- crystalline Mo<sub>3</sub>TiN<sub>4</sub> gate on ZrO<sub>2</sub>, with 4.5 O/nm² at the interface: DFT-r2SCAN (remark: a learned potential made the glass; this method failed its lab check) effective work function (EWF) 5.005 eV
- YAu/Ge(111): DFT-r2SCAN interface energy E<sub>int</sub> -0.06 J/m²
- P41212 TeO2(110) on P-3m1 Ag2BaS2(0001): r2SCAN+rVV10 with HSE06 band edges valence-band edge of the film above that of the substrate -0.88 eV, conduction-band edge of the film above that of the substrate 1.26 eV
- C2/m CoGe(001)/R-3m PtTe(0001) interface: r2SCAN+rVV10 work of separation W<sub>sep</sub> 1.86 J/m², minimum interfacial distance 2.43 Å, ΔΦ (film relative to the substrate) -0.88 eV
- R-3m YOF(01-12)/Im-3m Fe(110) interface: r2SCAN+rVV10 (remark: this method missed its lab check) out-of-plane static ε<sub>r</sub> of the film 12.0
- amorphous P2Ti2O9 on 4H-SiC: r2SCAN with hybrid band edges (remark: a learned potential made the glass; this method failed a lab check: barrier for electrons) conduction band offset (insulator minus the semiconductor) 0.989 eV
- Pa-3 RuS<sub>2</sub>(100)/Fd-3m C(100) interface: r2SCAN+rVV10 minimum interfacial distance 1.63 Å
- Pb(001)/B-ended ReB<sub>2</sub>(0001) stack: r2SCAN+rVV10 work of separation W<sub>sep</sub> 0.90 J/m², min(W<sub>sep</sub>, 2γ_metal) 0.90 J/m², contact angle 21 degrees, interlayer distance at the interface 2.57 Å
- ZrNI on ZrSSe: r2SCAN+rVV10 with HSE06 band edges (remark: this method failed a lab check: barrier for holes) valence-band edge of the bottom layer above that of the top layer -0.919 eV
- I4<sub>1</sub>md TaP(103)/R-3m NaInSe<sub>2</sub>(10-14): r2SCAN+rVV10 with HSE06 band edges (remark: this method failed a lab check: a barrier's change between two metals on one substrate) electron Schottky barrier 0.10 eV, hole Schottky barrier 1.69 eV
- Zr2Si on SiGe(110): r2SCAN with HSE06 band edges electron Schottky barrier 0.60 eV, hole Schottky barrier 0.43 eV
- Pm-3m Ni<sub>3</sub>Si(100)/P3<sub>1</sub>21 Te(10-10): r2SCAN+rVV10 with HSE06 band edges (remark: this method failed a lab check: a barrier's change between two metals on one substrate) electron Schottky barrier 0.15 eV, hole Schottky barrier 0.26 eV